Relaxed structures from a DFT study of the reaction C4H7O* + H2O → butanal + OH* at a full inhibitor layer of butanal (bound by butanal → C4H7O* + ½ H2; 6.1 per nm²) on bare Co(0001)

They can include metastable forms and reference structures, such as a clean host or a free molecule. Learned potentials proposed many of the starting structures, and made any amorphous part.

A slab (C36Co112H65O10, net moment 198.3 μB), relaxed in r2SCAN+rVV10 with the first 56 atoms held:
223
Lattice="13.0347 0 0 -6.5174 11.2884 0 0 0 27.5" pbc="T T F"
Co 3.724 0.537 6
Co 10.242 0.537 6
Co -0.466 1.344 6
Co 6.052 1.344 6
Co 1.862 2.15 6
Co 8.38 2.15 6
Co 4.19 2.957 6
Co 10.707 2.957 6
Co 0 3.763 6
Co 6.517 3.763 6
Co 2.328 4.569 6
Co 8.845 4.569 6
Co -1.862 5.375 6
Co 4.655 5.375 6
Co 0.465 6.182 6
Co 6.983 6.182 6
Co -3.724 6.988 6
Co 2.793 6.988 6
Co -1.397 7.794 6
Co 5.121 7.794 6
Co 0.931 8.601 6
Co 7.448 8.601 6
Co -3.259 9.407 6
Co 3.259 9.407 6
Co -0.931 10.213 6
Co 5.586 10.213 6
Co -5.121 11.02 6
Co 1.397 11.02 6
Co 5.121 0.269 8.001
Co 11.638 0.269 8.001
Co 0.931 1.075 8.001
Co 7.448 1.075 8.001
Co 3.259 1.881 8.001
Co 9.776 1.881 8.001
Co -0.931 2.688 8.001
Co 5.586 2.688 8.001
Co 1.397 3.494 8.001
Co 7.914 3.494 8.001
Co 3.724 4.3 8.001
Co 10.242 4.3 8.001
Co -0.465 5.107 8.001
Co 6.052 5.107 8.001
Co 1.862 5.913 8.001
Co 8.38 5.913 8.001
Co -2.328 6.719 8.001
Co 4.19 6.719 8.001
Co 0 7.526 8.001
Co 6.517 7.526 8.001
Co -4.19 8.332 8.001
Co 2.328 8.332 8.001
Co -1.862 9.138 8.001
Co 4.655 9.138 8.001
Co 0.466 9.945 8.001
Co 6.983 9.945 8.001
Co -3.724 10.751 8.001
Co 2.793 10.751 8.001
Co -0.468 1.35 10.045
Co 6.04 1.34 10.034
Co 8.394 2.156 10.018
Co 10.712 2.962 10.036
Co 8.87 4.578 10.049
Co 4.656 5.365 10.038
Co -1.396 7.789 10.014
Co 5.572 10.213 10.02
Co -5.108 11.011 10.035
Co 1.407 10.997 10.035
Co 3.711 0.535 10.072
Co 10.247 0.554 10.065
Co 1.882 2.164 10.055
Co 4.205 2.958 10.082
Co 0.015 3.768 10.055
Co 6.508 3.764 10.06
Co 2.34 4.595 10.12
Co -1.839 5.387 10.068
Co 0.487 6.205 10.107
Co 6.993 6.171 10.057
Co -3.71 7.009 10.108
Co 2.806 6.982 10.074
Co 5.144 7.795 10.067
Co 0.947 8.607 10.057
Co 7.462 8.606 10.098
Co -3.25 9.402 10.073
Co 3.274 9.406 10.076
Co -0.915 10.205 10.061
Co 0.922 1.051 11.908
Co 7.463 1.075 11.879
Co 7.915 3.496 11.913
Co 11.669 0.241 11.984
Co 5.079 0.253 12.005
Co 9.756 1.921 12.046
Co 5.62 2.635 12.039
Co -0.947 2.674 12.017
Co 1.392 3.47 12.016
Co 10.321 4.278 12.048
Co -0.439 5.061 12.017
Co 6.037 5.064 12.044
Co 8.381 5.887 12.004
Co 4.257 6.663 12.011
Co 6.535 7.462 12.033
Co -0.048 7.576 12.019
Co 2.3 8.358 12.013
Co -1.848 9.109 11.997
Co 0.459 9.974 12.016
Co 6.943 9.959 11.989
Co -3.754 10.744 12.047
Co 2.824 10.771 11.977
Co 3.282 1.856 12.074
Co 3.732 4.241 12.085
Co -2.306 6.678 12.07
Co -4.214 8.285 12.135
Co 4.657 9.08 12.068
Co 1.853 5.891 12.158
C 2.828 3.654 13.649
O 9.192 4.906 13.648
C -3.199 6.062 13.607
O 3.094 7.213 13.64
C 3.762 8.357 13.573
C -2.316 11.009 13.615
C 9.227 1.354 13.747
O 2.195 2.497 13.689
C 0.226 6.937 13.74
C 7.312 9.383 13.706
O -2.747 9.761 13.696
C -0.912 2.003 13.76
C 6.117 4.404 13.795
O 0.452 5.668 13.809
O 7.499 8.106 13.808
O 9.298 0.082 13.896
O 12.009 0.762 13.942
O 6.026 3.161 14.013
H 6.455 0.008 14.052
O 0.457 10.477 14.12
H 1.391 10.779 14.273
H -0.193 3.76 14.734
H 6.825 6.203 14.683
H 4.867 1.351 14.808
H 0.861 8.614 14.807
H 4.442 9.991 14.769
H -5.086 11.103 14.75
C 4.263 0.449 14.941
H 3.377 5.307 14.874
H -2.63 7.699 14.853
C 3.929 9.04 14.907
C 8.864 2.082 15.012
H 7.776 2.24 14.976
C -0.741 2.854 14.994
H 9.28 3.09 14.977
C 2.868 4.351 14.984
C 6.287 5.308 14.994
C -3.11 6.725 14.953
C 0.317 7.701 15.029
C -5.62 10.176 14.98
H 3.251 0.822 15.15
H 1.824 4.592 15.213
H 5.274 5.653 15.229
H 6.401 10.522 15.202
H -1.751 3.193 15.256
H 8.892 6.916 15.266
H -0.692 8.065 15.257
H 2.917 9.29 15.256
H 5.619 7.928 15.619
H -1.41 5.612 15.662
H 0.916 1.851 15.896
H 4.464 3.222 15.889
H -4.03 9.093 15.922
H -0.865 10.356 15.861
H 7.943 4.38 15.97
C -2.414 5.869 16.008
H 1.954 6.691 15.955
C 4.624 8.202 15.974
C 3.454 3.546 16.142
H 10.081 4.924 16.115
H 4.074 7.269 16.124
C -1.75 10.925 16.144
H 10.302 1.025 16.212
C -0.1 2.14 16.177
C 6.93 4.688 16.228
C 0.953 7.022 16.234
C -5.016 9.475 16.188
C 9.255 1.332 16.287
H 2.862 2.64 16.289
H 8.68 0.403 16.358
H -0.634 1.211 16.388
H 7.415 8.603 16.45
H -2.501 10.195 16.442
H 6.393 3.781 16.518
H 0.399 6.126 16.524
H 5.883 1.268 17.035
H 2.17 0.019 17.145
H 7.524 6.57 17.124
H 1.579 8.897 17.124
H 5.198 9.937 17.133
H 0.422 3.972 17.21
H -1.893 7.57 17.243
C 5.11 0.545 17.318
H 4.024 5.293 17.292
C -2.352 6.584 17.349
C 4.722 8.966 17.287
C -0.076 3.022 17.417
C 3.471 4.361 17.427
C 6.983 5.661 17.398
C 1.044 7.987 17.41
C -4.916 10.407 17.39
C 9.037 2.16 17.546
H 9.581 3.108 17.499
H 4.243 1.115 17.66
H 7.981 2.399 17.69
H 2.461 4.627 17.746
H 5.984 5.962 17.719
H 3.733 9.152 17.711
H -5.902 10.732 17.728
H -1.09 3.251 17.755
H -3.352 6.735 17.761
H 0.056 8.293 17.76
H 5.31 8.42 18.028
H -1.767 6.02 18.079
H 0.454 2.54 18.242
H 3.947 3.81 18.241
H -4.418 9.918 18.23
H -1.03 11.257 18.165
H 7.491 5.217 18.257
H 1.574 7.539 18.255
H 9.382 1.623 18.433

A slab (C36Co112H65O10, net moment 198.1 μB), relaxed in r2SCAN+rVV10 with the first 56 atoms held:
223
Lattice="13.0347 0 0 -6.5174 11.2884 0 0 0 27.5" pbc="T T F"
Co 3.724 0.537 6
Co 10.242 0.537 6
Co -0.466 1.344 6
Co 6.052 1.344 6
Co 1.862 2.15 6
Co 8.38 2.15 6
Co 4.19 2.957 6
Co 10.707 2.957 6
Co 0 3.763 6
Co 6.517 3.763 6
Co 2.328 4.569 6
Co 8.845 4.569 6
Co -1.862 5.375 6
Co 4.655 5.375 6
Co 0.465 6.182 6
Co 6.983 6.182 6
Co -3.724 6.988 6
Co 2.793 6.988 6
Co -1.397 7.794 6
Co 5.121 7.794 6
Co 0.931 8.601 6
Co 7.448 8.601 6
Co -3.259 9.407 6
Co 3.259 9.407 6
Co -0.931 10.213 6
Co 5.586 10.213 6
Co -5.121 11.02 6
Co 1.397 11.02 6
Co 5.121 0.269 8.001
Co 11.638 0.269 8.001
Co 0.931 1.075 8.001
Co 7.448 1.075 8.001
Co 3.259 1.881 8.001
Co 9.776 1.881 8.001
Co -0.931 2.688 8.001
Co 5.586 2.688 8.001
Co 1.397 3.494 8.001
Co 7.914 3.494 8.001
Co 3.724 4.3 8.001
Co 10.242 4.3 8.001
Co -0.465 5.107 8.001
Co 6.052 5.107 8.001
Co 1.862 5.913 8.001
Co 8.38 5.913 8.001
Co -2.328 6.719 8.001
Co 4.19 6.719 8.001
Co 0 7.526 8.001
Co 6.517 7.526 8.001
Co -4.19 8.332 8.001
Co 2.328 8.332 8.001
Co -1.862 9.138 8.001
Co 4.655 9.138 8.001
Co 0.466 9.945 8.001
Co 6.983 9.945 8.001
Co -3.724 10.751 8.001
Co 2.793 10.751 8.001
Co 8.397 2.158 10.043
Co 4.659 5.37 10.038
Co -1.397 7.798 10.036
Co 0.942 8.587 10.04
Co -0.933 10.19 10.047
Co 5.575 10.217 10.024
Co -5.101 11.012 10.039
Co 1.413 11.001 10.028
Co 3.715 0.535 10.078
Co 10.249 0.554 10.075
Co -0.466 1.348 10.058
Co 6.047 1.345 10.055
Co 1.878 2.159 10.056
Co 4.208 2.965 10.071
Co 10.711 2.955 10.052
Co 0.002 3.762 10.068
Co 6.514 3.768 10.064
Co 2.337 4.569 10.083
Co 8.865 4.576 10.058
Co -1.84 5.378 10.079
Co 0.46 6.184 10.072
Co 6.99 6.182 10.066
Co -3.708 7.004 10.082
Co 2.813 6.983 10.057
Co 5.137 7.799 10.068
Co 7.445 8.607 10.068
Co -3.267 9.428 10.092
Co 3.272 9.407 10.073
Co 0.947 1.054 11.921
Co 7.478 1.074 11.913
Co 0.459 9.942 11.936
Co 11.675 0.229 11.994
Co 5.124 0.252 11.97
Co 3.3 1.871 12.027
Co 5.613 2.659 12.018
Co 1.394 3.494 12.03
Co 7.92 3.502 11.956
Co 6.026 5.066 12.05
Co 1.855 5.933 11.966
Co 8.366 5.905 11.997
Co 4.27 6.682 12.03
Co -0.015 7.523 12.024
Co 6.541 7.483 12.039
Co -4.213 8.313 12.014
Co 2.318 8.353 12.012
Co -1.888 9.065 12
Co 6.985 9.972 11.982
Co 2.817 10.752 11.985
Co 9.763 1.891 12.077
Co -0.94 2.649 12.053
Co 3.712 4.273 12.075
Co 10.333 4.257 12.057
Co -0.427 5.074 12.053
Co -2.337 6.663 12.071
Co 4.675 9.099 12.058
Co -3.698 10.759 12.152
C 2.752 3.688 13.616
O 9.081 4.808 13.622
C -3.209 5.902 13.585
O 3.114 7.267 13.631
C 3.79 8.405 13.578
C 9.11 1.295 13.749
O 2.238 2.47 13.664
C 7.403 9.381 13.682
C -0.969 1.925 13.782
C 6.041 4.369 13.791
C 0.153 6.915 13.789
O 7.58 8.099 13.766
C -2.663 10.653 13.792
O 9.103 0.018 13.894
O 0.177 10.684 13.858
O 11.923 0.687 13.966
O 5.928 3.131 14.018
O 0.062 5.67 13.994
O -2.109 9.507 13.983
H -0.426 10.072 14.318
H 1.065 10.77 14.275
H 4.619 1.177 14.588
H 6.769 6.167 14.672
H 1.034 8.6 14.7
H -0.264 3.684 14.762
H 3.218 5.375 14.826
H -2.483 7.489 14.809
H 4.426 10.046 14.791
H -5.232 11.13 14.808
C 2.726 4.408 14.936
C -3.063 6.575 14.923
C 3.939 9.081 14.916
C 4.029 0.329 14.963
C 8.776 2.03 15.02
H 7.688 2.194 15
C -0.797 2.771 15.018
H 9.208 3.03 14.986
C 6.208 5.285 14.984
C 0.374 7.787 15.007
C -5.63 10.131 14.986
H 1.671 4.632 15.142
H 3.057 0.777 15.19
H 5.197 5.649 15.2
H 8.955 6.894 15.187
H -0.599 8.249 15.221
H 6.353 10.31 15.229
H 11.225 3.092 15.293
H 2.924 9.301 15.274
H 5.661 7.998 15.609
H 4.317 3.274 15.824
H -1.501 5.364 15.763
H 0.882 1.79 15.904
H -3.918 9.165 15.854
H 7.825 4.309 15.977
C -2.497 5.709 16.045
C 4.656 8.236 15.964
H -0.856 10.624 15.997
C 3.317 3.614 16.096
H 1.931 6.766 16.065
H 4.132 7.284 16.083
H 10.224 0.979 16.215
C -0.137 2.06 16.194
C 6.824 4.66 16.229
H 9.915 4.819 16.17
C -4.933 9.439 16.151
C -1.83 11.058 16.228
H 8.609 0.335 16.347
C 9.172 1.273 16.289
H 2.72 2.714 16.255
C 0.926 7.139 16.27
H 12.381 1.12 16.405
H 7.592 8.499 16.372
H 6.253 3.778 16.528
H 0.321 6.272 16.548
H -2.422 10.237 16.636
H 5.54 1.638 16.912
H 7.479 6.532 17.098
H 1.547 9.028 17.138
H 0.352 3.906 17.217
H 3.934 5.353 17.236
H -1.859 7.408 17.226
H 5.127 9.968 17.176
H -4.43 11.275 17.201
C 4.908 0.833 17.296
C 4.719 8.962 17.301
C -0.117 2.942 17.433
C 3.367 4.43 17.379
C 6.912 5.644 17.385
C -2.432 6.486 17.353
C 0.969 8.142 17.416
C -4.906 10.312 17.399
H 9.479 3.033 17.526
H 3.969 1.281 17.627
C 8.936 2.085 17.555
H 7.878 2.319 17.685
H 2.367 4.712 17.714
H 5.924 5.979 17.708
H -3.428 6.767 17.7
H -0.033 8.484 17.686
H 3.725 9.068 17.739
H -1.132 3.145 17.785
H -5.914 10.52 17.763
H 5.349 8.432 18.018
H -1.952 5.902 18.142
H 5.402 0.406 18.172
H 3.847 3.871 18.186
H 7.411 5.196 18.248
H -4.353 9.829 18.209
H 0.436 2.476 18.251
H 1.429 7.713 18.309
H 9.27 1.538 18.439

A slab (C36Co112H63O9, net moment 197.9 μB), relaxed in r2SCAN+rVV10 with the first 56 atoms held:
220
Lattice="13.0347 0 0 -6.5174 11.2884 0 0 0 27.5" pbc="T T F"
Co 3.724 0.537 6
Co 10.242 0.537 6
Co -0.466 1.344 6
Co 6.052 1.344 6
Co 1.862 2.15 6
Co 8.38 2.15 6
Co 4.19 2.957 6
Co 10.707 2.957 6
Co 0 3.763 6
Co 6.517 3.763 6
Co 2.328 4.569 6
Co 8.845 4.569 6
Co -1.862 5.375 6
Co 4.655 5.375 6
Co 0.465 6.182 6
Co 6.983 6.182 6
Co -3.724 6.988 6
Co 2.793 6.988 6
Co -1.397 7.794 6
Co 5.121 7.794 6
Co 0.931 8.601 6
Co 7.448 8.601 6
Co -3.259 9.407 6
Co 3.259 9.407 6
Co -0.931 10.213 6
Co 5.586 10.213 6
Co -5.121 11.02 6
Co 1.397 11.02 6
Co 5.121 0.269 8.001
Co 11.638 0.269 8.001
Co 0.931 1.075 8.001
Co 7.448 1.075 8.001
Co 3.259 1.881 8.001
Co 9.776 1.881 8.001
Co -0.931 2.688 8.001
Co 5.586 2.688 8.001
Co 1.397 3.494 8.001
Co 7.914 3.494 8.001
Co 3.724 4.3 8.001
Co 10.242 4.3 8.001
Co -0.465 5.107 8.001
Co 6.052 5.107 8.001
Co 1.862 5.913 8.001
Co 8.38 5.913 8.001
Co -2.328 6.719 8.001
Co 4.19 6.719 8.001
Co 0 7.526 8.001
Co 6.517 7.526 8.001
Co -4.19 8.332 8.001
Co 2.328 8.332 8.001
Co -1.862 9.138 8.001
Co 4.655 9.138 8.001
Co 0.466 9.945 8.001
Co 6.983 9.945 8.001
Co -3.724 10.751 8.001
Co 2.793 10.751 8.001
Co 10.25 0.522 10.037
Co 6.036 1.339 10.02
Co 1.881 2.163 10.049
Co 8.388 2.166 10.031
Co 4.656 5.366 10.027
Co -1.397 7.793 10.012
Co -3.244 9.392 10.039
Co 5.579 10.213 10.009
Co -5.104 11.02 10.018
Co 3.734 0.542 10.065
Co -0.469 1.335 10.056
Co 4.201 2.966 10.08
Co 10.719 2.962 10.051
Co 0.015 3.756 10.058
Co 6.518 3.767 10.07
Co 2.34 4.595 10.122
Co 8.867 4.581 10.058
Co -1.838 5.383 10.077
Co 0.485 6.194 10.098
Co 6.995 6.183 10.068
Co -3.707 6.998 10.094
Co 2.803 6.986 10.065
Co 5.139 7.796 10.061
Co 0.943 8.61 10.059
Co 7.451 8.6 10.07
Co 3.266 9.419 10.086
Co -0.917 10.209 10.08
Co 1.399 11.023 10.077
Co 0.931 1.067 11.913
Co 7.452 1.111 11.948
Co 9.776 1.857 11.926
Co -3.727 10.735 11.932
Co 11.63 0.22 12.01
Co -0.931 2.645 12.037
Co 5.633 2.648 12.023
Co 1.405 3.469 12.025
Co 7.918 3.494 11.964
Co 10.339 4.247 12.048
Co -0.427 5.057 12.031
Co 6.033 5.098 12.026
Co 8.379 5.914 12.016
Co 4.267 6.666 12.008
Co -0.05 7.562 11.993
Co -4.216 8.335 12.029
Co 2.322 8.333 11.987
Co -1.88 9.102 12.005
Co 4.666 9.097 12.037
Co 6.968 9.984 11.952
Co 5.128 0.242 12.063
Co 3.326 1.836 12.052
Co 3.733 4.243 12.084
Co -2.327 6.667 12.074
Co 6.542 7.496 12.057
Co 0.481 9.934 12.054
Co 2.788 10.751 12.072
Co 1.852 5.891 12.155
C 8.193 0.563 13.585
C 2.841 3.581 13.629
O 9.141 4.768 13.637
C -3.197 5.893 13.576
C 3.89 8.338 13.562
C 7.546 9.432 13.623
O 2.211 2.42 13.675
C 0.276 6.984 13.721
O 3.129 7.267 13.656
C -1.018 1.97 13.776
C 6.186 4.45 13.768
O 0.491 5.715 13.83
O 7.567 8.147 13.79
O 1.548 10.568 13.788
C -1.742 10.843 13.77
O 6.145 3.197 13.949
O 11.759 0.754 13.991
O -2.082 9.641 13.967
H 9.241 2.224 14.418
H -4.62 11.143 14.538
H -0.2 3.706 14.707
H 6.931 6.198 14.715
H -2.536 7.554 14.728
H 0.899 8.727 14.727
H 4.714 9.959 14.668
H 5.545 1.281 14.764
C 8.571 1.424 14.766
H 3.457 5.219 14.844
C -5.24 10.288 14.839
C -3.049 6.607 14.893
C 4.13 9.059 14.862
C 4.934 0.411 15.001
H 7.65 1.964 15.029
C -0.803 2.841 14.987
C 2.918 4.278 14.961
C 6.38 5.3 14.997
C 0.38 7.799 14.979
H 6.821 10.746 15.07
H 3.929 0.809 15.203
H -1.799 3.244 15.22
H 1.886 4.555 15.209
H 8.967 6.865 15.205
H -0.638 8.131 15.218
H 3.137 9.394 15.188
H 5.378 5.655 15.265
H 5.764 7.895 15.627
H 10.109 0.288 15.737
H -1.366 5.509 15.658
H 4.498 3.091 15.814
H -3.688 9.176 15.809
H 0.762 1.727 15.924
H 8.012 4.236 15.879
H 2.026 6.768 15.873
C 9.147 0.732 15.996
C -2.36 5.809 15.997
C 4.786 8.24 15.97
H -0.079 10.518 15.96
C 3.505 3.444 16.098
C -4.663 9.594 16.066
C -0.217 2.129 16.2
H 2.884 2.556 16.25
C 7.033 4.608 16.188
H 10.113 4.889 16.186
C 1.043 7.13 16.178
H 4.185 7.35 16.179
C -1.044 10.959 16.221
H 7.733 8.752 16.347
H 1.971 11.2 16.296
H 12.191 1.273 16.466
H 6.447 3.733 16.482
H 0.473 6.252 16.49
H -1.706 10.126 16.473
H 9.964 2.541 16.874
H 2.612 0.126 16.974
H 1.772 8.976 17.05
H 5.518 9.982 17.027
H 0.516 3.949 17.117
H 7.723 6.46 17.08
H -1.733 7.567 17.098
H 6.266 1.453 17.161
C 9.323 1.702 17.157
H 4.184 5.153 17.246
C 4.948 9.073 17.235
C -4.523 10.553 17.242
C -2.252 6.623 17.28
C 1.194 8.096 17.346
C 5.631 0.601 17.415
C -0.077 3.071 17.387
C 3.585 4.25 17.387
C 7.18 5.557 17.37
H 8.367 2.12 17.48
H 3.979 9.379 17.636
H -5.494 10.937 17.563
H 4.666 0.998 17.74
H -1.053 3.429 17.726
H 2.594 4.567 17.722
H 6.206 5.875 17.75
H -3.238 6.866 17.682
H 0.226 8.452 17.706
H 9.783 1.211 18.017
H 5.476 8.519 18.014
H -1.698 6.082 18.05
H -4.055 10.064 18.099
H 0.414 2.583 18.232
H 4.044 3.671 18.192
H 7.724 5.09 18.194
H 1.711 7.627 18.186
H 6.087 0.087 18.265

A slab (C36Co112H63O9, net moment 198.5 μB), relaxed in r2SCAN+rVV10 with the first 56 atoms held:
220
Lattice="13.0347 0 0 -6.5174 11.2884 0 0 0 27.5" pbc="T T F"
Co 3.724 0.537 6
Co 10.242 0.537 6
Co -0.466 1.344 6
Co 6.052 1.344 6
Co 1.862 2.15 6
Co 8.38 2.15 6
Co 4.19 2.957 6
Co 10.707 2.957 6
Co 0 3.763 6
Co 6.517 3.763 6
Co 2.328 4.569 6
Co 8.845 4.569 6
Co -1.862 5.375 6
Co 4.655 5.375 6
Co 0.465 6.182 6
Co 6.983 6.182 6
Co -3.724 6.988 6
Co 2.793 6.988 6
Co -1.397 7.794 6
Co 5.121 7.794 6
Co 0.931 8.601 6
Co 7.448 8.601 6
Co -3.259 9.407 6
Co 3.259 9.407 6
Co -0.931 10.213 6
Co 5.586 10.213 6
Co -5.121 11.02 6
Co 1.397 11.02 6
Co 5.121 0.269 8.001
Co 11.638 0.269 8.001
Co 0.931 1.075 8.001
Co 7.448 1.075 8.001
Co 3.259 1.881 8.001
Co 9.776 1.881 8.001
Co -0.931 2.688 8.001
Co 5.586 2.688 8.001
Co 1.397 3.494 8.001
Co 7.914 3.494 8.001
Co 3.724 4.3 8.001
Co 10.242 4.3 8.001
Co -0.465 5.107 8.001
Co 6.052 5.107 8.001
Co 1.862 5.913 8.001
Co 8.38 5.913 8.001
Co -2.328 6.719 8.001
Co 4.19 6.719 8.001
Co 0 7.526 8.001
Co 6.517 7.526 8.001
Co -4.19 8.332 8.001
Co 2.328 8.332 8.001
Co -1.862 9.138 8.001
Co 4.655 9.138 8.001
Co 0.466 9.945 8.001
Co 6.983 9.945 8.001
Co -3.724 10.751 8.001
Co 2.793 10.751 8.001
Co -0.465 1.346 10.037
Co 6.038 1.35 10.011
Co 8.398 2.146 10.03
Co 1.872 2.153 10.038
Co 0.013 3.765 10.04
Co 6.516 3.764 10.041
Co 8.869 4.583 10.046
Co 2.806 7.003 10.04
Co -1.393 7.784 10.03
Co 5.132 7.807 10.046
Co 5.576 10.208 10.005
Co -5.093 11.015 10.023
Co 3.739 0.537 10.07
Co 10.246 0.533 10.072
Co 4.187 2.972 10.09
Co 10.706 2.964 10.075
Co 2.351 4.559 10.07
Co -1.843 5.377 10.076
Co 4.642 5.367 10.079
Co 0.463 6.182 10.055
Co 6.982 6.179 10.062
Co -3.715 7.016 10.107
Co 0.937 8.596 10.055
Co 7.466 8.616 10.093
Co -3.244 9.396 10.064
Co 3.262 9.43 10.113
Co -0.911 10.22 10.064
Co 1.406 11.027 10.097
Co 0.911 1.059 11.916
Co 7.915 3.482 11.909
Co 1.87 5.896 11.926
Co 11.668 0.25 12.003
Co 7.408 1.111 11.97
Co 3.264 1.859 11.991
Co 9.749 1.882 12.026
Co 5.603 2.647 11.983
Co -0.936 2.658 12.01
Co 1.409 3.49 12.029
Co -0.428 5.071 12.033
Co 6.033 5.113 12.026
Co 8.368 5.905 11.999
Co 4.222 6.721 12.006
Co -0.011 7.492 12.026
Co 6.529 7.512 11.993
Co 2.319 8.306 12.012
Co -1.798 9.076 11.997
Co 0.476 9.898 12.037
Co 6.935 10.001 11.98
Co -3.755 10.752 12.001
Co 5.104 0.21 12.073
Co 10.276 4.277 12.064
Co -2.336 6.657 12.065
Co 4.667 9.106 12.064
Co 2.764 10.712 12.147
Co -4.217 8.314 12.169
Co 3.734 4.301 12.277
C 11.259 2.085 13.577
O 2.295 2.417 13.649
C 5.13 4.091 13.63
C -3.263 6.025 13.613
C 3.757 8.521 13.613
O -2.943 9.596 13.63
C -2.365 10.794 13.568
C 7.772 0.58 13.694
O 10.678 0.901 13.679
C 2.585 3.71 13.685
O 9.11 4.88 13.655
O 3.168 7.336 13.662
C 7.182 9.397 13.7
C 0.007 6.889 13.799
O 1.442 10.599 13.83
O 7.355 8.133 13.861
O 5.395 2.882 13.959
O -0.176 5.666 14.032
H 6.224 5.91 14.049
H 8.356 2.367 14.648
C 5.62 5.155 14.603
H -5.312 11.214 14.63
H 4.647 1.205 14.748
H -1.21 3.81 14.681
H 0.891 8.614 14.664
C 4.231 0.211 14.894
C 7.868 1.428 14.933
C -1.622 2.822 14.877
H 4.75 5.735 14.926
C -3.178 6.723 14.944
H -2.511 7.58 14.863
H 4.293 10.173 14.854
C -5.785 10.272 14.928
C 2.336 4.34 15.022
H 2.725 5.36 15.009
C 0.223 7.812 14.976
C 3.821 9.196 14.955
H 8.857 7.148 15.1
H -0.741 8.309 15.13
H 6.213 10.552 15.149
H 3.198 0.359 15.232
H 6.838 1.733 15.157
H 1.253 4.434 15.152
H 10.409 2.96 15.299
H 2.787 9.389 15.264
H 0.242 1.907 15.42
H 7.375 4.219 15.387
H -0.493 10.538 15.586
H 5.517 8.08 15.671
C 6.436 4.62 15.774
H 9.548 0.503 15.894
C -0.736 2.083 15.881
H 3.932 3.197 15.928
H -4.1 9.376 15.9
H -1.831 5.401 15.974
C 4.515 8.348 16.017
C -1.495 10.755 15.968
H 11.864 1.101 16.096
C -2.813 5.847 16.138
H 1.702 6.763 16.115
H 3.967 7.409 16.136
C 8.534 0.812 16.156
C 2.925 3.533 16.185
H 5.908 3.778 16.231
H 9.508 5.022 16.215
C -5.114 9.684 16.164
H -1.966 9.789 16.177
H 2.331 2.623 16.319
C 0.706 7.179 16.276
H 7.24 6.537 16.386
H 7.396 8.778 16.479
H 1.481 11.193 16.451
H 0.061 6.34 16.551
C 6.718 5.683 16.824
H 1.933 0.324 17.014
H 5.549 1.271 17.04
H 9.105 2.708 17.05
H -0.138 3.859 16.967
H 1.393 9.046 17.137
C 5.119 0.287 17.246
C -0.573 2.876 17.169
H 5.06 10.054 17.237
C 8.573 1.792 17.322
H 5.795 6.056 17.273
C -5.079 10.685 17.313
H 3.572 5.234 17.361
C -2.806 6.658 17.426
H -2.101 7.49 17.357
C 0.759 8.197 17.407
C 4.586 9.076 17.351
C 2.958 4.336 17.476
H 7.567 2.084 17.633
H 7.343 5.284 17.627
H -3.791 7.08 17.636
H -0.232 8.596 17.637
H -6.085 10.951 17.644
H 4.135 0.449 17.689
H -1.537 3.038 17.659
H 1.957 4.661 17.772
H 3.588 9.245 17.761
H 0.083 2.361 17.875
H -0.768 11.086 17.992
H 5.162 8.512 18.088
H 9.079 1.36 18.188
H -4.541 10.281 18.173
H 3.378 3.751 18.298
H -2.512 6.046 18.282
H 1.163 7.756 18.321
